Simulation summary

Calculations on the Lu–Hf pair (neutral atoms, isolated) (zero of energy at infinitely separated atoms, lowest electronic state obtained) with scalar-relativistic LDA (remark: not checked against measurements; lacks spin-orbit coupling, which matters here) yield an E_int at R = 1.8 Å of 3.753 eV, an E_int at R = 2 Å of 0.017 eV, an E_int at R = 2.2 Å of -1.530 eV and an E_int at R = 2.4 Å of -2.093 eV.
With scalar-relativistic PBE0, we obtain for the S–V pair (neutral atoms, isolated) (zero of energy at infinitely separated atoms, lowest electronic state obtained) (remark: not checked against measurements) an E_int at R = 1.8 Å of -3.380 eV.
Calculations on the Tc–Lu pair (neutral atoms, isolated) (zero of energy at infinitely separated atoms, lowest electronic state obtained) with scalar-relativistic MP2 (remark: not checked against measurements; less sure, as one determinant describes the pair poorly; far from CCSD(T), as second order isn't enough) yield an E_int at R = 1.8 Å of -1.332 eV.
With scalar-relativistic Hartree-Fock, we obtain for the H–Ca pair (neutral atoms, isolated) (zero of energy at infinitely separated atoms, lowest electronic state obtained) (remark: not checked against measurements) an E_int at R = 0.25 Å of 354.0 eV, an E_int at R = 0.3 Å of 250.2 eV, an E_int at R = 0.35 Å of 180.6 eV, an E_int at R = 0.4 Å of 132.3 eV, an E_int at R = 0.45 Å of 98.20 eV and an E_int at R = 0.5 Å of 73.98 eV.
Calculations on the Tc–I pair (neutral atoms, isolated) (zero of energy at infinitely separated atoms, lowest electronic state obtained) with scalar-relativistic CCSD(T) (remark: not checked against measurements) yield an E_int at R = 0.8 Å of 646.4 eV, an E_int at R = 0.9 Å of 411.4 eV, an E_int at R = 1 Å of 269.4 eV, an E_int at R = 1.1 Å of 178.5 eV, an E_int at R = 1.2 Å of 118.2 eV and an E_int at R = 1.3 Å of 78.77 eV.
Calculations on the Fe–Ga pair (neutral atoms, isolated) (zero of energy at infinitely separated atoms, lowest electronic state obtained) with scalar-relativistic PBE0 (remark: not checked against measurements) yield an E_int at R = 2 Å of -0.474 eV and an E_int at R = 2.2 Å of -1.219 eV.
With scalar-relativistic CCSD(T), we obtain for an isolated pair of neutral Kr and Lu atoms (lowest electronic state found, relative to the separate atoms) (remark: not checked against measurements) an E_int at R = 1.2 Å of 95.39 eV, an E_int at R = 1.3 Å of 65.23 eV, an E_int at R = 1.4 Å of 45.03 eV, an E_int at R = 1.5 Å of 31.43 eV, an E_int at R = 1.6 Å of 22.08 eV and an E_int at R = 1.8 Å of 10.97 eV.
Calculations on an isolated pair of neutral Ne and In atoms (lowest electronic state found, relative to the separate atoms) with scalar-relativistic r2SCAN (remark: not checked against measurements) yield an E_int at R = 1.1 Å of 56.05 eV, an E_int at R = 1.2 Å of 35.35 eV, an E_int at R = 1.3 Å of 22.40 eV, an E_int at R = 1.4 Å of 14.33 eV, an E_int at R = 1.5 Å of 9.284 eV and an E_int at R = 1.6 Å of 6.094 eV.
With scalar-relativistic LDA, we obtain for the N–Si pair (neutral atoms, isolated) (zero of energy at infinitely separated atoms, lowest electronic state obtained) (remark: not checked against measurements) an E_int at R = 0.1 Å of 7475.9 eV, an E_int at R = 0.125 Å of 5249.8 eV, an E_int at R = 0.2 Å of 2351.1 eV, an E_int at R = 0.25 Å of 1533.7 eV, an E_int at R = 0.3 Å of 1033.4 eV and an E_int at R = 0.35 Å of 712.2 eV.
Calculations on an isolated pair of neutral S and Ag atoms (lowest electronic state found, relative to the separate atoms) with scalar-relativistic PBE0 (remark: not checked against measurements) yield an E_int at R = 1.2 Å of 41.90 eV, an E_int at R = 1.3 Å of 26.43 eV, an E_int at R = 1.4 Å of 16.33 eV, an E_int at R = 1.5 Å of 9.629 eV, an E_int at R = 1.6 Å of 5.169 eV and an E_int at R = 1.8 Å of 0.315 eV.
Calculations on the Kr–Zr pair (neutral atoms, isolated) (zero of energy at infinitely separated atoms, lowest electronic state obtained) with scalar-relativistic ωB97M-V (remark: not checked against measurements) yield an E_int at R = 2.2 Å of 2.279 eV, an E_int at R = 2.4 Å of 1.077 eV, an E_int at R = 2.6 Å of 0.535 eV, an E_int at R = 2.8 Å of 0.304 eV and an E_int at R = 3 Å of 0.198 eV.
Calculations on the Ca–Sn pair (neutral atoms, isolated) (zero of energy at infinitely separated atoms, lowest electronic state obtained) with scalar-relativistic r2SCAN (remark: not checked against measurements) yield an E_int at R = 2 Å of 3.509 eV, an E_int at R = 2.2 Å of 1.077 eV, an E_int at R = 2.4 Å of -0.428 eV and an E_int at R = 2.6 Å of -1.290 eV.